formula, theory, remark, energy relative to the lonsdaleite structure [meV/atom]
diamond-cubic Ge, r²SCAN, doubtful: it includes the strain energy of another functional's geometry, -18.61